Calculated properties

Task: estimate the r2SCAN + T-matrix and Boltzmann transport result for O-site S (SO) in GaInZnO₄ (R3m) (1×10^20 uncharged defects per cm³ at O positions with 1 Ga and 3 Zn in the first shell, ordered lattice, mean over all directions) (remark: this method missed its lab check; the real, disordered material conducts heat much less well).
Answer: κ_lat(200 K) 36.1 W m⁻¹ K⁻¹, κ_lat(400 K) 15.6 W m⁻¹ K⁻¹ and κ_lat(600 K) 10.1 W m⁻¹ K⁻¹

Task: estimate the HSE06 (partly with r2SCAN force constants) + T-matrix and Boltzmann transport result for interstitial Al in diamond cubic Si (Fd-3m) (charge +1, no free-carrier scattering, 1e20 defects/cm³) (remark: the same calculation in r2SCAN missed its lab check on dopants that give free carriers; from a small supercell, whose images affect the defect strongly).
Answer: κ_lat(200 K) 180 W m⁻¹ K⁻¹, κ_lat(400 K) 83.8 W m⁻¹ K⁻¹ and κ_lat(600 K) 56.1 W m⁻¹ K⁻¹

Q: What does HSE06 (partly with r2SCAN force constants) + T-matrix and Boltzmann transport give for Zn-site Ni (NiZn) in wurtzite ZnO (q = +1, S = 3/2, n_def = 1×10²⁰ cm⁻³, without phonon–carrier scattering, orientational average) (remark: the same calculation in r2SCAN missed its lab check on dopants that give free carriers; the defect's scattering is probably a little low; leaves out scattering by the defect's spin or reorientation)?
A: The κ_lat(200 K) is 82.7 W m⁻¹ K⁻¹, the κ_lat(400 K) is 34.7 W m⁻¹ K⁻¹ and the κ_lat(600 K) is 21.1 W m⁻¹ K⁻¹.

Q: What does PBEsol (partly with r2SCAN force constants) + T-matrix and Boltzmann transport give for Si-site Co (CoSi) in 4H-SiC (P6₃mc) (4H structure, defect on Si_h with net charge -2 and 3 unpaired electrons, carrier scattering not included, 1e20 defects per cm³, mean over crystal directions) (remark: the same calculation in r2SCAN missed its lab check on dopants that give free carriers; the defect's scattering is probably a little low; leaves out scattering by the defect's spin or reorientation; from a small supercell, whose images affect the defect strongly)?
A: The κ_lat(200 K) is 355 W m⁻¹ K⁻¹, the κ_lat(400 K) is 142 W m⁻¹ K⁻¹ and the κ_lat(600 K) is 95.0 W m⁻¹ K⁻¹.

Q: What does PBEsol (partly with r2SCAN force constants) + T-matrix and Boltzmann transport give for In-site Au (AuIn) in ZB InP (charge q = 0, 2S = 2, n_def = 1×10²⁰ cm⁻³) (remark: the same calculation in r2SCAN missed its lab check; leaves out scattering by the defect's spin or reorientation; from a small supercell, whose images affect the defect strongly; sensitive to a small gap between the defect's levels)?
A: The κ_lat(200 K) is 17.9 W m⁻¹ K⁻¹, the κ_lat(400 K) is 11.1 W m⁻¹ K⁻¹ and the κ_lat(600 K) is 8.05 W m⁻¹ K⁻¹.

Task: estimate the r2SCAN + T-matrix and Boltzmann transport result for Al-site Au (AuAl) in wurtzite AlN (q = +1, S = 3/2, n_def = 1×10²⁰ cm⁻³, without phonon–carrier scattering, orientational average) (remark: this method missed its lab check on dopants that give free carriers; the defect's scattering is probably a little low; leaves out scattering by the defect's spin or reorientation).
Answer: κ_lat(200 K) 140 W m⁻¹ K⁻¹, κ_lat(400 K) 96.5 W m⁻¹ K⁻¹ and κ_lat(600 K) 72.4 W m⁻¹ K⁻¹

Q: What does r2SCAN + T-matrix and Boltzmann transport give for Cu on Al's site in zinc-blende AlAs (F-43m) (charge -2, no free-carrier scattering, 1e20 defects/cm³) (remark: this method missed its lab check on dopants that give free carriers; the defect's scattering is probably a little low)?
A: The κ_lat(200 K) is 59.0 W m⁻¹ K⁻¹, the κ_lat(400 K) is 33.1 W m⁻¹ K⁻¹ and the κ_lat(600 K) is 23.6 W m⁻¹ K⁻¹.

Q: What does PBEsol (partly with r2SCAN force constants) + T-matrix and Boltzmann transport give for Si-site vanadium in zinc-blende Ge₀.₅Si₀.₅ (ordered structure, charge state -1, 2 unpaired electrons, free-carrier scattering neglected, defect concentration 1 × 10²⁰ cm⁻³) (remark: the same calculation in r2SCAN missed its lab check on dopants that give free carriers; leaves out scattering by the defect's spin or reorientation; from a small supercell, whose images affect the defect strongly; the real, disordered material conducts heat much less well)?
A: The κ_lat(200 K) is 61.2 W m⁻¹ K⁻¹, the κ_lat(400 K) is 34.8 W m⁻¹ K⁻¹ and the κ_lat(600 K) is 25.4 W m⁻¹ K⁻¹.

Q: What does PBEsol (partly with r2SCAN force constants) + T-matrix and Boltzmann transport give for Si at an interstitial site (Siᵢ) in sapphire (Al₂O₃) (charge state +4, free-carrier scattering neglected, defect concentration 1 × 10²⁰ cm⁻³, directionally averaged) (remark: the same calculation in r2SCAN missed its lab check on dopants that give free carriers; the defect's scattering is probably a little low)?
A: The κ_lat(200 K) is 42.9 W m⁻¹ K⁻¹, the κ_lat(400 K) is 19.6 W m⁻¹ K⁻¹ and the κ_lat(600 K) is 13.5 W m⁻¹ K⁻¹.

Task: estimate the PBEsol (partly with r2SCAN force constants) + T-matrix and Boltzmann transport result for the gallium monovacancy (V_Ga) in ZB GaAs (N_defect = 1e20 cm^-3, charge state -3, free-carrier scattering omitted) (remark: the same calculation in r2SCAN missed its lab check on dopants that give free carriers; the defect's scattering is probably a little low; the change in the bonds probably reaches beyond the atoms calculated; from a small supercell, whose images affect the defect strongly; a lower structure may have been missed; this charge state may not be the stable one).
Answer: κ_lat(200 K) 20.7 W m⁻¹ K⁻¹, κ_lat(400 K) 12.7 W m⁻¹ K⁻¹ and κ_lat(600 K) 9.30 W m⁻¹ K⁻¹

Q: What does HSE06 (partly with r2SCAN force constants) + T-matrix and Boltzmann transport give for Mg-site Mn (MnMg) in MgO (Fm3̄m) (charge state +2, 3 unpaired electrons, free-carrier scattering neglected, defect concentration 1 × 10²⁰ cm⁻³) (remark: the same calculation in r2SCAN missed its lab check on dopants that give free carriers; the defect's scattering is probably a little low; leaves out scattering by the defect's spin or reorientation)?
A: The κ_lat(200 K) is 70.0 W m⁻¹ K⁻¹, the κ_lat(400 K) is 34.1 W m⁻¹ K⁻¹ and the κ_lat(600 K) is 22.1 W m⁻¹ K⁻¹.

Q: What does r2SCAN + T-matrix and Boltzmann transport give for a substitutional S dopant (SC) in C (Fd3̄m) (N_defect = 1e20 cm^-3, charge state +2, free-carrier scattering omitted) (remark: this method missed its lab check on dopants that give free carriers)?
A: The κ_lat(200 K) is 2050 W m⁻¹ K⁻¹, the κ_lat(400 K) is 721 W m⁻¹ K⁻¹ and the κ_lat(600 K) is 546 W m⁻¹ K⁻¹.